Calculated properties

crystal  space group  system  functional  remark  result
ordered Mg0.5Zn1.5Pt  P6/mmm, hexagonal  -  HISS  -  density of states within about 0.2 eV of the Fermi energy 0.279 states/eV per atom
CuAgGeS2Te  Cm, monoclinic  (010) plane strained biaxially by +1.5%  HSE06  -  theoretical min. direct gap 1.160 eV
Rb3TeF  Pm-3m, cubic  (001) plane strained biaxially by +2%  LDA  -  wavenumber of the lowest-lying optical phonon at the Brillouin zone centre (negative if imaginary) 46.11 cm-1
HgF  I4/mmm, tetragonal  at 8 GPa  rVV10  without LO-TO splitting  highest Γ-point phonon frequency 316 cm-1